Calculated properties

At the rev-vdW-DF2 level, Nb3TeI7 in P3m1, no. 156 (uniaxial strain ∥ [11-20]: +1.6%, transverse dimensions constant) shows a calculated band gap of 0.43 eV.